DFT results

a regular Al-O bond near the interface of Al2O3 on 4H-SiC(0001), 1.3 Å into the amorphous Al2O3 from interface 1, the Si face, (0001), of 4H-SiC against Al2O3, total charge 0, reaction: Al-O + H2O → Al-OH + H-O by RPBE (remark: one path at one site in one model; an end point may not be fully relaxed; r2SCAN's zero-point terms may not suit the hybrids; not checked against measurements) → transition-state energy relative to the isolated neutral site and gas-phase H2O 1.74 eV
regular Hf-O bond near the interface of HfO2 on Si(001), 1.7 Å into the amorphous HfO2 from interface 1, the upper (001) face of Si against HfO2, total charge 0, reaction: among the atoms of Hf-O + H2O, a step that breaks Si-O, Hf-O and O-H and forms Si-O, Si-O and O-H by DFT-r2SCAN (remark: one path at one site in one model; a more direct path may be much lower; more than one step, with one saddle converged; not checked against measurements) → transition-state energy relative to the isolated neutral site and gas-phase H2O 1.73 eV
near-interface V_O at Si(001)/SiO2, interface model 3, 0.9 Å into the Si from interface 1, total charge 0, reaction: Si-Si + H2O → Si-OH + H-Si by RPBE (remark: one path at one site in one model; the bonds that change differ from those named; not checked against measurements) → transition-state energy relative to the isolated neutral site and gas-phase H2O 1.07 eV, FS energy referenced to the separated reactants, neutral site and gas-phase H2O -0.19 eV